Calculated properties

ferroelectric orthorhombic hafnia, interstitial hydrogen atom neighboring an aluminum atom occupying a hafnium lattice site, charge -1, spin 1/2, about C1 symmetry, nucleus: O with 4 Hf at 2.10 to 2.27 Å, 2.27 Å from the atom with the most spin / PBEsol on HSE06 geometries (remark: this charge is never the stable one; the electron may be partly the host's own; the sign means little, as η is near 1) / electric quadrupole interaction constant eQV_zz/h of O-17: 1.00 MHz
monoclinic zirconium dioxide (P2_1/c), titanium atom occupying a zirconium lattice site neighboring a lanthanum atom occupying a zirconium lattice site, charge -2, spin 1/2, about C1 symmetry, nucleus: O with 3 Zr at 2.14 to 2.25 Å and 1 Ti at 2.17 Å, 2.17 Å from the atom with the most spin / r2SCAN on HSE06 geometries / electric quadrupole interaction constant eQV_zz/h of O-17: -0.45 MHz / Voronoi spin population of the atom: 0.021 electrons
α-aluminum oxide, zinc atom occupying an aluminum lattice site neighboring a carbon atom occupying an oxygen lattice site, charge +2, spin 1/2, about C1 symmetry, nucleus: O with 3 Al at 1.79 to 1.91 Å, 2.59 Å from the atom with the most spin / r2SCAN on HSE06 geometries / electric quadrupole interaction constant eQV_zz/h of O-17: 2.47 MHz / Voronoi spin population of the atom: 0.045 electrons